Task: estimate the LDA result for In3Ir (P42/mnm).
Answer: volume 21.6 Å³ per atom

Task: estimate the PBE result for D03-ordered AlFe3.
Answer: volume 11.9 Å³ per atom